Computed values

## tetradymite-type Bi2TeSe2, Ni_Bi defect
r2SCAN+rVV10 with HSE06 band edges results
remark: further charges may be stable
ZPL position for electron capture by a center of charge +1: 0.96 eV
relaxation energy for electron capture in charge state +1: 0.31 eV
⟨ħω⟩ (e⁻ capture, initial q = +1): 13 meV
S (Huang–Rhys, lower bound) for e⁻ capture at q = +1: 23.4
classical barrier for nonradiative electron capture in the +1 charge state: 0.34 eV
Eem (radiative e⁻ capture, initial charge +1): 0.65 eV

## orthorhombic AuAlSe2 (space group Ibam, orthorhombic), Se_Al defect
r2SCAN+rVV10 with HSE06 band edges results
remark: further charges may be stable
ZPL energy for hole capture by the -3 charge state: 1.28 eV
relaxation energy E_rel (hole capture, initial charge -3): 0.24 eV
vertical emission energy for radiative hole capture by the -3 state: 1.03 eV
emission FWHM at 300 K for hole capture in charge state -3: 0.27 eV